DFT results

Cu(100) (clean surface), surface Cu atom (bonded to 8 Cu, and to Si of the adsorbate; level with the adsorbate-free surface's top heavy atom) beside reacted SiCl4 (split into Cl3Si (on Cu) and Cl (on Cu)), coverage 0.99 per nm² by r2SCAN on r2SCAN+rVV10 geometries (remark: other products may be lower) → Cu Bader charge (ground state) -0.17 e, final-state Bader charge of Cu, including the core-hole charge 0.36 e
an O vacancy holding one H in amorphous Ga-Sn-Zn oxide (Ga:Sn:Zn = 1:2:4), charge -1, with H bonded to Ga at 1.60 Å, Zn at 1.76 Å, and 2.56 Å from the nearest O by r2SCAN meta-GGA (remark: a learned potential made the glass; this method's wavenumbers just missed their lab check) → wavenumber of the stiffest harmonic H mode 1836 1/cm, QTAIM charge of H -0.45 e
elementary step cyclo[C(CH₂CH₃)(SiI₃)CHCHCHCH]* → C5H4Et* + SiI₃* on the CoSi₂(110) surface terminated by both cobalt and silicon by harmonic transition-state theory on r2SCAN+rVV10//rev-vdW-DF2 (remark: the same calculation in rev-vdW-DF2 missed its lab check on barriers) → log10(k_f/s⁻¹) at 200 °C 8.3, log10(k_f/s⁻¹) at 300 °C 8.9, log10(k_f/s⁻¹) at 400 °C 9.3, log10 of the reverse reaction rate per site in s⁻¹ at unit coverages and 300 °C -8.5, base-10 logarithm of the reactive sticking coefficient at 300 °C 0.0
amorphous In-Zn-O with In:Zn = 2:1, O atom (bonded to 4 In at 2.17 to 2.41 Å), defect-free, quenched sample 8 by LAK on r2SCAN geometries (remark: such values missed their lab check; a learned potential made the glass; the sign means little, as η is near 1) → ¹⁷O quadrupolar coupling constant C_Q 1.91 MHz
oxygen vacancy with an added hydrogen atom near the interface of amorphous Al₂O₃ deposited on monolayer WSe₂, 1.7 Å into the amorphous Al2O3 from interface 1 by TASK (remark: one site in one model; one charge is only metastable; the passivant doesn't stay bonded at the defect; a nearby site is lower; a lower state of another sort isn't counted; includes a wider rearrangement of the stack; an unsure charge correction; its depth differs with its charge; the same calculation in HSE06 missed its lab check) → ε(+3/+1) − E_VBM (monolayer WSe₂) -1.03 eV
pre-reaction complex of the gas-phase oxidative addition Pt(PF₃)₃ + CH₃CH₂I → Pt(C₂H₅)I(PF₃)₃, singlet by ωB97X-D3(BJ) → entropy with respect to the infinitely separated reactants (298 K, 1 bar) -165.8 J/(mol K), net Hirshfeld charge on the first reactant moiety -0.17 e
germanium (Ge), B substitutional complexed with a Sb substitutional, in its lowest form at each charge by DD-r2SCAN → minimum principal component of the elastic dipole tensor for q = 0 (positive = expansive) -5.3 eV, median of the three elastic dipole tensor eigenvalues for the defect with charge 0 (positive when the crystal tends to expand) -5.3 eV, maximum eigenvalue of the elastic dipole tensor P_ij for q = 0 (positive = expansive) -4.1 eV
WOCl4 adsorbed on bare Rh(111), coverage 1.01 per nm², reacted: split into WOCl2 (on Rh) and 2 × Cl (on Rh), 2 W-Cl bonds opened by vdW-DF2 (remark: the same calculation in r2SCAN+rVV10 missed its lab check; other products may be lower) → ΔE_ads, reactive, from the gas phase (exothermic < 0) -2.63 eV